DFT results

According to PBEsol ΔSCF on r2SCAN+rVV10 geometries, a C atom (in C2H7HfO2; bonded to 3 H and O; one of 2 alike) of the adsorbed product of the step O-Hf(OMe)3* → O-HfH(OMe)2* + H2C=O (earlier: Hf(OMe)4 monomer binds at O-H and loses OMe as MeOH) on SiO2(101) (α-cristobalite, single SiOH: 4.9 nm⁻²) (coverage 0.61 per nm²) (remark: not checked against measurements; the product may have lower forms) has a binding-energy shift of the C 1s photoemission line relative to C attached to 3 H and one O in gaseous tetramethoxyhafnium of -0.19 eV.
At the RPBE ΔSCF on r2SCAN+rVV10 geometries level, a C atom (in C4H10AlO; bonded to H, O and 2 C) of reacted AlMe2(OiPr) (split into C4H10AlO (on Ru) and CH3 (on Ru)) on bare Ru(0001) slab (coverage 0.99 per nm²) (remark: not checked against measurements; other products may be lower) shows a core-level C 1s binding-energy shift (relative to C bonded to H, O and 2 C in gaseous AlMe2(OiPr), after adding the adsorbate-free surface's work function) of -1.00 eV.
At the r2SCAN ΔSCF on r2SCAN+rVV10 geometries level, a C atom (bonded to 3 H and O) of intact adsorbed MeOH on clean m-HfO2(-111) (coverage 0.76 per nm²) (remark: not checked against measurements) shows a binding-energy shift of the C 1s XPS peak relative to C attached to 3 H and one O in gaseous methyl alcohol of -0.68 eV, an initial-state part of the C 1s shift (relative to C bonded to 3 H and O in gaseous MeOH) of 0.84 eV and a final-state (screening) part of the C 1s shift (relative to C bonded to 3 H and O in gaseous MeOH) of -1.52 eV.